Calculated properties

Within TM, Fe7Ir in P4/mmm is found to have a density of states within about 0.4 eV of the Fermi level of 0.782 states/eV per atom, a spin polarisation near the Fermi level of 22.15 % and a largest spin moment on one atom of 2.547 μB.
Within HSE06 hybrid DFT, monoclinic HfTiSe₄ in Pc, no. 7 is found to have a density of 7.034 g/cm³, a mean distance to the nearest neighbour of 2.554 Å, a lattice constant a of 6.304 Å, a lattice constant b of 6.243 Å, a lattice constant c of 6.505 Å and a β of the conventional cell of 90.54 °.
monoclinic TlHfSe₂Cl(001) surface in P2₁/m, no. 11 (t_film = 8.5 Å) was studied in r2SCAN meta-GGA, where its electron affinity equals 4.41 eV.
Within GGA-PBEsol, monoclinic Pd₅Te(010) surface in C2/m, no. 12 (t_film = 7.9 Å) is found to have a surface energy of 1.68 J/m².